formula	symmetry	functional	remark	enthalpy of mixing ΔH<sub>mix</sub> from the Fm-3m end members SrO and SrSe [meV per atom]
Sr4SeO3	Pm-3m	GGA-PBE	doubtful: the cell and its end members may not have kept one structure	315.9